## Si2Te3 (space group R-3m)
rev-vdW-DF2 results
volume per atom: 26 Å3/atom

## PtBiTe (space group Pmn2₁, No. 31)
mBEEF results
average DOS within approximately ±0.2 eV of the Fermi level: 0.498 states/eV per atom

## BeMgCd₂Te₄ (space group Cm, No. 8)
PBEsol results
ε_s: 10

## Cs₂TlInO₄ (space group P2/m, No. 10)
r2SCAN50 results
calculated bandgap: 5.4 eV

## Mn₄HgSeTe₄ (space group I-4, No. 82), lattice fixed to that of Cd₄HgSeTe₄
HSE06 results
mean nearest-neighbour (NN) spacing: 2.746 Å
average nearest-neighbor distance at the 4-coordinate Mn site: 2.787 Å

## Zr₃PtSe₈ (space group P-3m1, No. 164), at a pressure of 6 GPa
r2SCAN+D3(BJ) results
volume change: -11.22 %

## Hf₃Pt₂ (space group C2/m, No. 12)
HSE06 results
remark: doubtful: this method may have relaxed the cell to another structure than the given one
volume per atom: 21 Å3/atom

## NiRhAl2 (space group R3m)
HSE06 results
calculated bandgap: 0.0 eV